Relaxed structures from a DFT study of these cases:
- (cyclopentadienyl)trimethoxohafnium adsorbed on a full inhibitor layer of butanethiol (bound by BuSH + OH* → C4H9S* + H2O; 3.3 per nm²) on amorphous HfO2 with 6.7 OH per nm²
- the reaction [C4H9S]* + HfCp(OMe)3 → OMe* + [C4H9S]Hf(C5H5)(OMe)2 (HfCp(OMe)3 = (cyclopentadienyl)trimethoxohafnium) at a full inhibitor layer of butanethiol (bound by BuSH + OH* → C4H9S* + H2O; 3.3 per nm²) on amorphous HfO2 with 6.7 OH per nm²
- the reaction O-H* + HfCp(OMe)3 → O-Hf(C5H5)(OMe)2* + MeOH (HfCp(OMe)3 = (cyclopentadienyl)trimethoxohafnium) at a full inhibitor layer of butanethiol (bound by BuSH + OH* → C4H9S* + H2O; 3.3 per nm²) on amorphous HfO2 with 6.7 OH per nm²
- the reaction O-H* + HfCp(OMe)3 → O-Hf(OMe)3* + CpH (HfCp(OMe)3 = (cyclopentadienyl)trimethoxohafnium) at a full inhibitor layer of butanethiol (bound by BuSH + OH* → C4H9S* + H2O; 3.3 per nm²) on amorphous HfO2 with 6.7 OH per nm²
- (cyclopentadienyl)trimethoxohafnium adsorbed on a full inhibitor layer of butanethiol (bound by BuSH + OH* → C4H9S* + H2O; 3.3 per nm²), less one molecule per cell, on amorphous HfO2 with 6.7 OH per nm²
- the reaction O-H* + HfCp(OMe)3 → O-Hf(C5H5)(OMe)2* + MeOH (HfCp(OMe)3 = (cyclopentadienyl)trimethoxohafnium) at a full inhibitor layer of butanethiol (bound by BuSH + OH* → C4H9S* + H2O; 3.3 per nm²), less one molecule per cell, on amorphous HfO2 with 6.7 OH per nm²
- the reaction O-H* + HfCp(OMe)3 → O-Hf(OMe)3* + CpH (HfCp(OMe)3 = (cyclopentadienyl)trimethoxohafnium) at a full inhibitor layer of butanethiol (bound by BuSH + OH* → C4H9S* + H2O; 3.3 per nm²), less one molecule per cell, on amorphous HfO2 with 6.7 OH per nm²
- the reaction [C4H9S]* + HfCp(OMe)3 → OMe* + [C4H9S]Hf(C5H5)(OMe)2 (HfCp(OMe)3 = (cyclopentadienyl)trimethoxohafnium) at a full inhibitor layer of butanethiol (bound by BuSH + OH* → C4H9S* + H2O; 3.3 per nm²), less one molecule per cell, on amorphous HfO2 with 6.7 OH per nm²

They can include metastable forms and reference structures, such as a clean host or a free molecule. Learned potentials proposed many of the starting structures, and made any amorphous part.

A slab (C23H56Hf29O61S4), relaxed in r2SCAN+rVV10 with the first 49 atoms held:
173
Lattice="11.0452 0 0 -0.3012 10.8186 0 0 0 32.5" pbc="T T F"
H 3.936 6.808 6
O 4.147 7.473 6.655
H 0.503 1.544 7.021
H 2.618 3.776 7.005
O 1.034 0.885 7.479
O 1.971 3.436 7.627
H 6.892 8.544 7.691
O 1.544 9.102 7.869
O 9.528 8.735 8.066
Hf 3.057 7.979 8.209
H 4.377 10.627 8.22
O 2.018 6.307 8.3
O 4.565 9.685 8.312
O 6.901 8.257 8.61
Hf -0.088 9.996 8.559
O 10.165 4.413 8.75
Hf 2.333 1.742 8.914
O 4.261 1.958 8.916
Hf 1.026 4.792 8.981
H 6.879 6.044 8.958
O 9.872 0.572 9.287
O 6.962 5.309 9.578
O 7.571 2.533 9.751
Hf 8.725 8.243 9.782
O 1.72 0.124 9.932
Hf 5.617 9.168 10.042
O 1.548 3.061 10.13
Hf 8.717 4.309 10.109
O 3.958 7.954 10.117
Hf 5.618 2.347 10.356
O 9.403 6.454 10.389
O 10.53 9.066 10.431
O 5.564 0.263 10.567
Hf 8.797 1.012 10.78
O 7.66 9.826 10.836
O 0.983 5.385 10.872
O 5.046 4.194 10.951
O 6.887 7.56 10.973
O 9.74 2.813 11.216
Hf 6.206 5.764 11.69
O 1.466 8.172 11.661
Hf 0.733 10.249 11.7
Hf -0.152 6.857 11.828
Hf 0.517 3.438 11.92
O 7.726 4.499 11.956
O 4.279 2.079 12.061
O 6.846 1.814 12.203
Hf 3.387 7.977 12.179
O 5.192 9.052 12.168
O 9.979 0.173 12.239
O 1.011 1.497 12.361
O 4.149 6.145 12.37
O 10.296 5.037 12.614
O 2.817 10.188 12.588
Hf 5.149 0.319 12.677
Hf 4.013 3.96 12.761
O 9.38 8.113 12.786
Hf 7.354 8.689 12.772
O 2.039 4.121 13.188
O 6.79 6.856 13.427
Hf 7.375 3.206 13.601
O 5.764 4.407 13.571
O 6.628 10.426 13.602
O 0.429 9.881 13.717
O 0.403 6.882 13.897
Hf 10.729 1.042 13.961
O 8.815 1.782 14.244
O -0.067 3.115 14.234
O 3.018 8.109 14.285
O 4.381 0.352 14.603
O 3.805 2.991 14.614
Hf 10.361 5.131 14.586
O 8.339 4.728 14.739
Hf 10.103 8.598 14.729
Hf 2.266 10.143 14.722
O 7.917 8.64 14.923
O 1.522 1.135 15.035
O 6.473 2.017 15.092
Hf 1.874 3.173 15.112
Hf 7.864 0.298 15.184
Hf 7.545 6.572 15.297
O 9.543 10.533 15.332
Hf 1.856 6.986 15.489
O 9.581 6.799 15.607
H 4.974 7.341 15.577
O 1.056 5.011 15.698
O 0.872 8.638 15.903
Hf 4.649 1.833 16.069
O 5.651 6.885 16.098
H 9.529 3.756 16.729
H 6.25 3.756 16.808
O 3.2 6.391 16.77
O 2.814 2.685 16.889
O 5.313 3.677 17.036
S 3.156 10.482 17.156
S 6.834 0.573 17.448
H 1.267 0.61 17.463
H 6.865 9.003 17.635
H 10.226 5.039 17.743
Hf 4.743 5.712 17.748
H 2.884 3.188 17.761
C 9.686 4.087 17.766
S 7.442 5.786 17.813
H 0.451 2.959 17.998
H 1.124 9.783 18.096
C 1.589 10.768 18.066
H 7.694 3.412 18.272
H 10.046 2.063 18.424
C 8.323 4.297 18.404
C 6.667 9.799 18.356
C 10.527 3.045 18.503
H 0.967 6.297 18.554
H 0.121 7.866 18.573
H 5.687 9.604 18.791
H 8.734 10.007 18.939
C 0.75 7.187 19.164
S 3.205 4.328 19.324
O 4.883 6.906 19.259
C 7.756 9.87 19.417
C 2.091 0.48 19.475
H 2.238 1.566 19.454
H 8.434 4.456 19.477
O 1.932 7.817 19.545
H 5.079 2.806 19.551
H 8.04 7.753 19.687
H 2.996 0.038 19.89
H -0.007 0.564 20.025
C 10.767 3.402 19.967
H 0.168 6.86 20.037
H 7.596 10.759 20.038
H 0.01 4.451 20.065
C 4.651 3.589 20.184
H 5.418 4.37 20.289
C 7.779 8.622 20.298
H 0.48 9.838 20.298
C 0.922 0.102 20.379
H 5.471 0.543 20.432
H 0.534 2.81 20.383
Hf 3.61 7.715 20.503
O 4.304 9.516 20.47
H 9.88 3.23 20.581
H 6.766 8.424 20.662
H 9.764 8.913 21.125
C 4.9 10.573 21.144
H 3.715 2.12 21.435
C 8.741 8.752 21.47
C 4.298 3.036 21.559
H 5.813 10.258 21.667
C 1.164 0.461 21.839
H 4.519 0.186 21.883
H 6.181 2.04 21.936
H 1.317 1.535 21.974
H 2.211 5.347 21.972
H 3.644 3.734 22.084
H 8.735 7.854 22.092
H 8.475 9.601 22.108
H 4.897 5.483 22.249
H 1.759 10.774 22.209
C 2.778 6.201 22.31
C 5.529 2.774 22.421
C 4.19 6.274 22.442
H 0.326 0.162 22.472
H 6.124 3.693 22.486
H 1.201 7.739 22.634
C 2.245 7.462 22.664
C 4.521 7.58 22.869
H 5.518 7.957 23.047
C 3.318 8.31 23.007
H 3.24 9.347 23.298
H 4.568 1.396 23.798
C 5.162 2.313 23.825
H 4.567 3.073 24.336
H 6.048 2.119 24.431

A slab (C24H60Hf29O62S4), relaxed in r2SCAN+rVV10 with the first 49 atoms held:
179
Lattice="11.0452 0 0 -0.3012 10.8186 0 0 0 32.5" pbc="T T F"
H 3.936 6.808 6
O 4.147 7.473 6.655
H 0.503 1.544 7.021
H 2.618 3.776 7.005
O 1.034 0.885 7.479
O 1.971 3.436 7.627
H 6.892 8.544 7.691
O 1.544 9.102 7.869
O 9.528 8.735 8.066
Hf 3.057 7.979 8.209
H 4.377 10.627 8.22
O 2.018 6.307 8.3
O 4.565 9.685 8.312
O 6.901 8.257 8.61
Hf -0.088 9.996 8.559
O 10.165 4.413 8.75
Hf 2.333 1.742 8.914
O 4.261 1.958 8.916
Hf 1.026 4.792 8.981
H 6.879 6.044 8.958
O 9.872 0.572 9.287
O 6.962 5.309 9.578
O 7.571 2.533 9.751
Hf 8.725 8.243 9.782
O 1.72 0.124 9.932
Hf 5.617 9.168 10.042
O 1.548 3.061 10.13
Hf 8.717 4.309 10.109
O 3.958 7.954 10.117
Hf 5.618 2.347 10.356
O 9.403 6.454 10.389
O 10.53 9.066 10.431
O 5.564 0.263 10.567
Hf 8.797 1.012 10.78
O 7.66 9.826 10.836
O 0.983 5.385 10.872
O 5.046 4.194 10.951
O 6.887 7.56 10.973
O 9.74 2.813 11.216
Hf 6.206 5.764 11.69
O 1.466 8.172 11.661
Hf 0.733 10.249 11.7
Hf -0.152 6.857 11.828
Hf 0.517 3.438 11.92
O 7.726 4.499 11.956
O 4.279 2.079 12.061
O 6.846 1.814 12.203
Hf 3.387 7.977 12.179
O 5.192 9.052 12.168
O 9.985 0.175 12.239
O 1.019 1.499 12.361
O 4.154 6.146 12.372
O 10.28 5.036 12.6
O 2.818 10.184 12.591
Hf 5.143 0.319 12.681
Hf 4.008 3.958 12.771
O 9.392 8.115 12.791
Hf 7.357 8.695 12.758
O 2.032 4.14 13.219
O 6.798 6.865 13.422
Hf 7.375 3.198 13.598
O 5.764 4.394 13.565
O 6.634 10.428 13.58
O 0.436 9.891 13.718
O 0.409 6.856 13.891
Hf 10.742 1.05 13.965
O 8.821 1.77 14.246
O -0.068 3.113 14.209
O 2.999 8.093 14.278
O 4.379 0.341 14.605
O 3.791 2.976 14.62
Hf 10.303 5.108 14.575
Hf 10.111 8.614 14.728
Hf 2.264 10.135 14.736
O 8.294 4.735 14.796
O 7.918 8.674 14.916
O 6.477 1.975 15.049
O 1.53 1.155 15.067
Hf 1.869 3.199 15.144
Hf 7.872 0.264 15.174
Hf 7.533 6.624 15.309
O 9.558 10.529 15.331
Hf 1.808 6.938 15.435
H 4.91 7.203 15.354
O 9.579 6.813 15.595
O 0.919 4.979 15.736
O 0.895 8.647 15.885
O 5.588 6.913 15.982
Hf 4.69 1.833 16.059
O 3.219 5.985 16.413
H 6.383 3.711 16.785
O 2.869 2.724 16.938
O 5.428 3.69 16.928
H 9.868 1.684 17.018
S 3.274 10.413 17.137
H 8.343 3.626 17.208
S 6.812 0.611 17.421
H 9.859 4.497 17.411
Hf 4.721 5.7 17.603
H 0.297 2.437 17.652
H -0.142 6.802 17.675
H 2.987 3.187 17.8
C 10.401 1.951 17.935
S 7.312 6.273 17.889
C 9.028 4.032 17.961
H 6.393 9.081 18.02
H 1.089 10.051 18.011
H 1.87 0.933 18.083
H 1.508 7.303 18.143
C 1.897 10.734 18.286
H 10.653 1.02 18.442
C 0.573 6.843 18.509
H 1.254 4.675 18.564
C 6.503 10.009 18.582
C 9.56 2.875 18.793
C 8.346 5.085 18.809
H 8.644 9.898 18.803
O 4.224 6.943 18.984
C 0.863 5.515 19.118
H 8.708 2.328 19.21
H 5.603 10.121 19.192
H 4.994 1.954 19.366
H 9.086 5.671 19.358
C 7.76 10.026 19.44
H 7.68 4.634 19.548
H 6.142 3.259 19.62
H 10.147 3.255 19.634
S 3.869 4.08 19.557
H 10.77 8.678 19.565
C 0.053 7.653 19.654
C 2.275 10.571 19.75
H 8.156 0.198 19.898
C 5.18 2.862 19.948
H 3.5 0.304 19.96
H 2.483 9.518 19.971
H 8.029 7.996 20.12
H 0.199 10.687 20.311
C 0.596 5.569 20.437
H 1.38 1.368 20.515
C 7.735 8.962 20.539
C 1.459 0.282 20.648
C 0.086 6.896 20.769
Hf 4.394 6.465 20.923
H 6.709 8.834 20.892
H 0.759 4.774 21.152
H 6.412 0.776 21.331
O 6.164 5.733 21.285
C 5.206 2.564 21.437
H 9.672 9.468 21.4
H 7.332 2.257 21.514
H 4.284 2.046 21.725
H 8.165 5.989 21.685
O 4.556 8.215 21.709
C 8.634 9.329 21.713
C 6.422 1.742 21.848
H 10.831 7.211 21.76
H 5.211 3.511 21.986
H 4.357 10.229 22.031
C 1.356 10.766 22.119
O 3.021 5.847 22.18
C 7.223 5.751 22.196
H 8.306 10.265 22.173
H 1.451 9.685 22.259
H 2.564 0.413 22.511
H 8.622 8.554 22.483
C 4.688 9.318 22.542
H 0.817 0.295 22.723
H 7.336 4.771 22.676
H 5.734 9.46 22.84
H 7.069 6.5 22.983
C 2.335 6.301 23.305
H 2.17 7.387 23.273
C 6.477 1.529 23.355
H 1.352 5.817 23.378
H 4.087 9.204 23.453
H 7.336 0.924 23.651
H 5.575 1.027 23.713
H 6.545 2.486 23.878
H 2.885 6.07 24.226

A slab (C19H54Hf29O62S4), relaxed in r2SCAN+rVV10 with the first 49 atoms held:
168
Lattice="11.0452 0 0 -0.3012 10.8186 0 0 0 32.5" pbc="T T F"
H 3.936 6.808 6
O 4.147 7.473 6.655
H 0.503 1.544 7.021
H 2.618 3.776 7.005
O 1.034 0.885 7.479
O 1.971 3.436 7.627
H 6.892 8.544 7.691
O 1.544 9.102 7.869
O 9.528 8.735 8.066
Hf 3.057 7.979 8.209
H 4.377 10.627 8.22
O 2.018 6.307 8.3
O 4.565 9.685 8.312
O 6.901 8.257 8.61
Hf -0.088 9.996 8.559
O 10.165 4.413 8.75
Hf 2.333 1.742 8.914
O 4.261 1.958 8.916
Hf 1.026 4.792 8.981
H 6.879 6.044 8.958
O 9.872 0.572 9.287
O 6.962 5.309 9.578
O 7.571 2.533 9.751
Hf 8.725 8.243 9.782
O 1.72 0.124 9.932
Hf 5.617 9.168 10.042
O 1.548 3.061 10.13
Hf 8.717 4.309 10.109
O 3.958 7.954 10.117
Hf 5.618 2.347 10.356
O 9.403 6.454 10.389
O 10.53 9.066 10.431
O 5.564 0.263 10.567
Hf 8.797 1.012 10.78
O 7.66 9.826 10.836
O 0.983 5.385 10.872
O 5.046 4.194 10.951
O 6.887 7.56 10.973
O 9.74 2.813 11.216
Hf 6.206 5.764 11.69
O 1.466 8.172 11.661
Hf 0.733 10.249 11.7
Hf -0.152 6.857 11.828
Hf 0.517 3.438 11.92
O 7.726 4.499 11.956
O 4.279 2.079 12.061
O 6.846 1.814 12.203
Hf 3.387 7.977 12.179
O 5.192 9.052 12.168
O 9.982 0.172 12.238
O 1.015 1.495 12.363
O 4.151 6.146 12.376
O 10.284 5.034 12.601
O 2.819 10.186 12.593
Hf 5.148 0.322 12.681
Hf 4.01 3.959 12.768
O 9.386 8.116 12.788
Hf 7.357 8.693 12.763
O 2.033 4.128 13.204
O 6.8 6.86 13.417
Hf 7.377 3.201 13.601
O 5.767 4.398 13.563
O 6.63 10.427 13.598
O 0.434 9.883 13.723
O 0.403 6.866 13.885
Hf 10.731 1.041 13.965
O -0.072 3.108 14.214
O 8.813 1.764 14.25
O 3.006 8.1 14.281
O 4.376 0.368 14.601
O 3.798 3.003 14.627
Hf 10.328 5.113 14.574
Hf 10.103 8.606 14.732
Hf 2.27 10.151 14.727
O 8.318 4.723 14.783
O 7.915 8.655 14.918
O 1.525 1.144 15.06
O 6.478 1.995 15.066
Hf 1.868 3.184 15.129
Hf 7.859 0.274 15.191
Hf 7.546 6.598 15.299
O 9.544 10.526 15.332
Hf 1.816 6.966 15.447
H 4.921 7.18 15.357
O 9.586 6.801 15.592
O 0.974 4.987 15.712
O 0.872 8.631 15.912
O 5.591 6.836 15.966
Hf 4.687 1.852 16.077
O 3.159 6.182 16.625
O 2.849 2.721 16.926
H 6.351 3.729 16.893
O 5.39 3.713 16.99
S 3.277 10.421 17.114
H 9.797 1.477 17.258
H 8.411 3.515 17.3
H 9.904 4.45 17.369
S 6.787 0.663 17.452
H 0.299 2.289 17.559
Hf 4.729 5.739 17.655
H 2.904 3.238 17.768
S 7.365 6.206 17.862
H 1.033 10.171 17.869
C 10.453 1.869 18.038
C 9.12 3.99 17.988
H 5.907 9.233 18.153
H 2.006 0.936 18.28
C 1.904 10.684 18.283
H 8.368 9.344 18.484
H 10.78 1.021 18.637
C 6.36 10.095 18.645
C 8.434 5.066 18.803
C 9.736 2.914 18.869
O 4.561 7.092 19.014
H 4.84 2.202 19.283
H 9.169 5.682 19.326
C 7.709 9.759 19.258
H 5.654 10.432 19.409
H 8.935 2.441 19.45
S 3.553 4.233 19.505
H 10.428 3.367 19.588
H 7.791 4.617 19.565
H 8.193 10.674 19.623
H 2.396 9.11 19.669
C 2.201 10.188 19.686
H 5.837 3.541 19.842
C 4.873 3.046 19.979
H 0.542 6.139 19.965
H 7.021 7.883 20.037
H 3.114 10.663 20.067
H 9.559 7.93 20.197
H 0.126 10.029 20.193
C 7.565 8.759 20.4
H 1.145 0.755 20.617
C 1.027 10.491 20.612
Hf 4.065 6.688 20.871
C 0.91 5.939 20.983
C 8.909 8.341 20.975
H 0.974 4.851 21.106
O 2.145 6.544 21.191
H 6.944 9.202 21.184
H 6.326 1.099 21.394
C 4.744 2.581 21.422
H 9.433 9.189 21.422
H 3.94 1.84 21.508
H 6.857 2.734 21.737
O 5.452 5.561 21.695
H 0.168 6.326 21.691
H 8.793 7.579 21.749
O 4.463 8.302 21.832
C 6.06 2.01 21.945
H 4.467 3.434 22.044
H 1.467 8.929 22.049
C 1.24 9.998 22.036
H 4.507 10.332 22.072
H 7.435 5.384 22.215
H 2.076 10.522 22.503
C 6.475 5.708 22.637
C 4.666 9.408 22.639
H 0.357 10.172 22.653
H 6.583 6.752 22.962
H 5.69 9.429 23.034
C 6.017 1.73 23.441
H 6.277 5.094 23.525
H 3.976 9.41 23.49
H 5.192 1.063 23.7
H 6.943 1.272 23.793
H 5.869 2.658 23.997

A slab (C24H60Hf29O62S4), relaxed in r2SCAN+rVV10 with the first 49 atoms held:
179
Lattice="11.0452 0 0 -0.3012 10.8186 0 0 0 32.5" pbc="T T F"
H 3.936 6.808 6
O 4.147 7.473 6.655
H 0.503 1.544 7.021
H 2.618 3.776 7.005
O 1.034 0.885 7.479
O 1.971 3.436 7.627
H 6.892 8.544 7.691
O 1.544 9.102 7.869
O 9.528 8.735 8.066
Hf 3.057 7.979 8.209
H 4.377 10.627 8.22
O 2.018 6.307 8.3
O 4.565 9.685 8.312
O 6.901 8.257 8.61
Hf -0.088 9.996 8.559
O 10.165 4.413 8.75
Hf 2.333 1.742 8.914
O 4.261 1.958 8.916
Hf 1.026 4.792 8.981
H 6.879 6.044 8.958
O 9.872 0.572 9.287
O 6.962 5.309 9.578
O 7.571 2.533 9.751
Hf 8.725 8.243 9.782
O 1.72 0.124 9.932
Hf 5.617 9.168 10.042
O 1.548 3.061 10.13
Hf 8.717 4.309 10.109
O 3.958 7.954 10.117
Hf 5.618 2.347 10.356
O 9.403 6.454 10.389
O 10.53 9.066 10.431
O 5.564 0.263 10.567
Hf 8.797 1.012 10.78
O 7.66 9.826 10.836
O 0.983 5.385 10.872
O 5.046 4.194 10.951
O 6.887 7.56 10.973
O 9.74 2.813 11.216
Hf 6.206 5.764 11.69
O 1.466 8.172 11.661
Hf 0.733 10.249 11.7
Hf -0.152 6.857 11.828
Hf 0.517 3.438 11.92
O 7.726 4.499 11.956
O 4.279 2.079 12.061
O 6.846 1.814 12.203
Hf 3.387 7.977 12.179
O 5.192 9.052 12.168
O 9.995 0.195 12.247
O 1.028 1.508 12.37
O 4.183 6.15 12.396
O 10.276 5.043 12.603
O 2.808 10.199 12.591
Hf 5.136 0.31 12.683
Hf 7.37 8.699 12.748
Hf 4.022 3.942 12.786
O 9.393 8.122 12.807
O 2.044 4.156 13.196
O 6.809 6.862 13.407
O 6.669 10.446 13.524
Hf 7.404 3.179 13.576
O 5.774 4.35 13.574
O 0.438 9.91 13.726
O 0.387 6.869 13.918
Hf 10.789 1.081 13.997
O -0.027 3.161 14.216
O 2.973 8.092 14.232
O 8.849 1.78 14.263
O 3.777 2.793 14.556
Hf 10.257 5.153 14.591
O 4.423 0.169 14.651
Hf 2.228 10.106 14.749
O 8.251 4.739 14.84
H 4.925 6.277 14.837
Hf 10.13 8.597 14.754
O 7.865 8.698 14.927
O 6.477 1.897 14.992
Hf 7.888 0.233 15.143
O 1.557 1.203 15.116
Hf 1.911 3.371 15.135
Hf 7.463 6.631 15.307
O 9.578 10.525 15.347
Hf 1.917 6.859 15.426
O 3.177 5.159 15.546
O 9.506 6.836 15.628
O 5.431 6.299 15.662
O 0.765 5.049 15.843
O 0.914 8.608 15.866
Hf 4.694 1.748 15.976
H 9.679 3.184 16.345
H 6.372 3.796 16.387
O 5.496 3.593 16.733
O 3.049 2.991 17.016
O 3.253 7.179 17.038
Hf 4.286 5.235 17.209
S 3.106 10.554 17.236
S 6.772 0.488 17.411
H 9.643 1.828 17.447
C 9.798 2.91 17.395
H 3.42 8.073 17.372
H 1.163 0.511 17.631
H 10.823 3.132 17.706
H 9.609 5.572 17.661
H 5.581 9.089 17.674
H 2.549 2.714 17.798
H 7.807 3.626 17.768
S 6.782 6.393 17.789
H 1.037 5.888 17.916
H 1.024 8.896 18.204
C 1.947 0.108 18.279
C 8.786 3.654 18.255
H 7.221 9.214 18.292
C 6.248 9.708 18.273
C 9.17 5.1 18.546
O 2.801 5.268 18.845
C 1.601 6.044 18.84
H 2.238 0.872 19.007
H 1.829 7.098 18.975
C 1.184 9.655 18.974
C 8.022 5.964 19.052
H 10.15 10.173 19.129
H 8.659 3.129 19.204
H 6.694 2.524 19.322
H 9.961 5.101 19.306
H 8.4 6.911 19.441
H 10.737 1.821 19.557
O 1.136 3.288 19.64
H 0.944 5.717 19.645
H 1.992 9.293 19.625
H 4.751 10.422 19.629
H 10.421 7.712 19.663
C 5.711 9.895 19.678
S 5.109 4.261 19.775
C -0.096 9.808 19.786
H 7.468 5.472 19.855
H 4.839 7.927 19.877
C 6.086 2.776 20.188
H 6.395 10.54 20.237
H 5.381 1.96 20.342
C 0.17 2.493 20.276
H 6.493 8.031 20.419
C 10.532 8.49 20.424
C 5.541 8.572 20.42
Hf 2.753 3.954 20.613
H 0.036 10.565 20.564
H 10.431 3.119 20.724
H 8.387 1.479 20.944
O 3.201 2.109 21.038
H 9.583 8.58 20.957
H 0.601 1.872 21.073
H 0.24 8.146 21.139
H 7.61 3.857 21.258
C 6.942 3.004 21.425
H 2.513 7.002 21.428
H 2.893 0.143 21.511
C 7.78 1.787 21.805
H 0.288 5.524 21.81
C 3.331 1.057 21.932
C 5.067 8.776 21.852
H 4.063 9.205 21.879
H 7.118 0.943 22.027
C 2.451 6.064 21.96
H 4.387 0.848 22.15
C 1.283 5.285 22.156
H 6.299 3.284 22.267
H 5.04 7.839 22.408
H 5.73 9.459 22.39
C 3.533 5.387 22.573
H 4.563 5.702 22.569
H 9.338 2.907 22.814
H 2.822 1.265 22.884
C 1.65 4.123 22.875
C 8.677 2.058 23.006
C 3.039 4.192 23.134
H 9.3 1.196 23.249
H 0.988 3.319 23.161
H 3.628 3.441 23.64
H 8.081 2.302 23.89

A slab (C13H40Hf28O60S3), relaxed in r2SCAN+rVV10 with the first 49 atoms held:
144
Lattice="11.0452 0 0 -0.3012 10.8186 0 0 0 32.5" pbc="T T F"
H 3.936 6.808 6
O 4.147 7.473 6.655
H 0.503 1.544 7.021
H 2.618 3.776 7.005
O 1.034 0.885 7.479
O 1.971 3.436 7.627
H 6.892 8.544 7.691
O 1.544 9.102 7.869
O 9.528 8.735 8.066
Hf 3.057 7.979 8.209
H 4.377 10.627 8.22
O 2.018 6.307 8.3
O 4.565 9.685 8.312
O 6.901 8.257 8.61
Hf -0.088 9.996 8.559
O 10.165 4.413 8.75
Hf 2.333 1.742 8.914
O 4.261 1.958 8.916
Hf 1.026 4.792 8.981
H 6.879 6.044 8.958
O 9.872 0.572 9.287
O 6.962 5.309 9.578
O 7.571 2.533 9.751
Hf 8.725 8.243 9.782
O 1.72 0.124 9.932
Hf 5.617 9.168 10.042
O 1.548 3.061 10.13
Hf 8.717 4.309 10.109
O 3.958 7.954 10.117
Hf 5.618 2.347 10.356
O 9.403 6.454 10.389
O 10.53 9.066 10.431
O 5.564 0.263 10.567
Hf 8.797 1.012 10.78
O 7.66 9.826 10.836
O 0.983 5.385 10.872
O 5.046 4.194 10.951
O 6.887 7.56 10.973
O 9.74 2.813 11.216
Hf 6.206 5.764 11.69
O 1.466 8.172 11.661
Hf 0.733 10.249 11.7
Hf -0.152 6.857 11.828
Hf 0.517 3.438 11.92
O 7.726 4.499 11.956
O 4.279 2.079 12.061
O 6.846 1.814 12.203
Hf 3.387 7.977 12.179
O 5.192 9.052 12.168
O 9.967 0.191 12.261
O 1.005 1.5 12.359
O 4.184 6.154 12.366
O 10.281 5.032 12.609
O 2.803 10.188 12.591
Hf 5.132 0.316 12.683
Hf 7.38 8.713 12.737
Hf 4.025 3.96 12.801
O 9.399 8.121 12.797
O 2.04 4.129 13.186
O 6.843 6.864 13.395
O 6.662 10.448 13.54
Hf 7.382 3.184 13.594
O 5.777 4.387 13.605
O 0.423 9.9 13.711
O 0.39 6.849 13.91
Hf 10.777 1.074 13.994
O 8.84 1.795 14.287
O -0.027 3.146 14.261
O 3.03 8.063 14.257
O 3.798 2.778 14.539
O 4.422 0.162 14.647
Hf 10.277 5.128 14.593
Hf 10.128 8.606 14.743
Hf 2.226 10.091 14.738
O 8.272 4.749 14.812
O 7.892 8.696 14.916
O 6.467 1.925 15.041
H 4.872 7.31 15.028
O 1.576 1.167 15.058
Hf 1.933 3.323 15.145
Hf 7.875 0.254 15.156
Hf 7.495 6.649 15.276
O 3.27 5.204 15.426
Hf 1.886 6.83 15.414
O 9.572 10.533 15.352
O 9.516 6.829 15.62
O 5.443 6.952 15.729
O 0.908 8.602 15.82
O 0.811 5.034 15.859
Hf 4.644 1.719 15.999
H 6.355 3.613 16.816
O 2.885 2.694 16.946
O 5.392 3.594 16.868
H 8.566 3.646 16.904
Hf 4.463 5.499 16.964
O 3.037 7.145 17.149
H 10.133 1.749 17.168
S 3.078 10.43 17.226
H 1.144 0.433 17.414
S 6.741 0.473 17.423
H -0.004 3.254 17.427
H 3.171 8.078 17.402
H 3.043 3.302 17.695
H 5.562 9.07 17.667
C 10.233 2.625 17.814
S 6.874 6.263 17.816
C 8.934 3.414 17.911
C 1.841 0.014 18.141
H 0.926 8.785 18.115
H 9.728 5.415 18.163
H 7.188 9.206 18.335
C 6.212 9.693 18.283
H 8.171 2.788 18.384
H 9.976 10.276 18.462
O 3.498 4.852 18.557
C 9.1 4.701 18.709
H 10.549 2.267 18.797
C 0.94 9.613 18.826
H 2.088 0.803 18.854
H 9.807 7.857 18.982
C 7.79 5.354 19.117
H 1.58 4.671 19.284
C 10.554 9.864 19.298
H 2.278 6.298 19.389
H 7.1 4.609 19.521
C 2.504 5.23 19.474
H 9.638 4.467 19.637
H 4.537 8.033 19.644
H 4.728 10.521 19.583
H 1.569 9.306 19.671
C 5.617 9.888 19.667
C 9.884 8.587 19.793
H 7.966 6.103 19.891
H 10.543 10.627 20.085
H 8.875 8.779 20.167
C 5.227 8.562 20.312
H 6.33 10.425 20.303
H 6.11 7.92 20.401
H 2.833 5.015 20.496
H 10.458 8.126 20.601
H 3.677 9.369 21.592
C 4.575 8.752 21.675
H 4.286 7.797 22.117
H 5.254 9.251 22.37

A molecule (C11H20HfO2S), relaxed in r2SCAN+rVV10:
35
C11H20HfO2S
C 4.665 0.98 0.002
C 3.539 0.745 -0.995
C 2.216 1.343 -0.528
C 1.087 1.091 -1.513
S -0.518 1.799 -0.957
H 5.606 0.547 -0.342
H 4.828 2.048 0.165
H 4.427 0.533 0.971
H 3.409 -0.33 -1.158
H 3.809 1.172 -1.967
H 1.941 0.916 0.441
H 2.327 2.421 -0.374
H 0.973 0.017 -1.694
H 1.307 1.55 -2.48
Hf -1.368 -0.238 0.092
C -3.525 1.075 0.159
C -3.868 -0.292 0.101
C -3.411 -0.909 1.293
C -2.81 0.091 2.099
C -2.871 1.313 1.396
H -3.705 1.811 -0.609
H -4.358 -0.79 -0.722
H -3.511 -1.954 1.545
H -2.355 -0.064 3.066
H -2.469 2.259 1.724
C 0.795 -1.095 2.386
O 0.053 -0.814 1.242
H 1.559 -0.326 2.545
H 0.155 -1.128 3.275
H 1.297 -2.063 2.287
C -1.863 -2.369 -2.324
O -1.381 -1.545 -1.31
H -2.922 -2.606 -2.171
H -1.303 -3.309 -2.349
H -1.758 -1.879 -3.297
